Computed values

Ag2AlInS2Te2 (space group #5)
functional: HSE06
volume: 27.5 Å³ per atom

infinite-layer SrCuO2 (space group P4/mmm), at 8 GPa
functional: LDA
density of states within about 0.2 eV of the Fermi level: 0.175 states/eV per atom
mean Fermi velocity: 6.799 10⁵ m/s

CoNi3 (space group #59)
functional: OFR2
calculated band gap: 0.00 eV

Ta2IrAl5 (space group #12)
functional: r2SCAN
mean distance from the Ta site to its 12 nearest neighbours: 2.814 Å

Hf4N3 (space group #12)
functional: BEEF-vdW
density of states within about 0.2 eV of the Fermi level: 0.362 states/eV per atom

TaWSn2S8 (space group #156)
functional: HSE06+D3(BJ)
energy of formation: -0.64 eV per atom

2H-CuAlO2, +2.4% uniaxial strain along [11-20]
functional: DD-r²SCANH
calculated smallest direct gap: 4.307 eV

Ga2SSe2 (space group R3m)
functional: r²SCAN+rVV10
density of states within about 0.2 eV of the Fermi level: 0.166 states/eV per atom

TiPt3SiGe (space group #187)
functional: r2SCAN
density of states within about 0.2 eV of the Fermi level: 0.432 states/eV per atom
spin polarisation near the Fermi level: 21.86 %
largest spin moment on one atom: 0.527 μB

C8H24Cl2AgN4O8 (space group #2)
functional: PBEsol
density of states within about 0.4 eV of the Fermi level: 0.060 states/eV per atom

Li10Zn4O9 (space group #137), +1.5% biaxial strain in the (001) plane
functional: SG4
mean electron mass: 0.48 electron masses

L10 FePt (space group #123), at 2 GPa
functional: PBEsol
change in volume: -0.832 %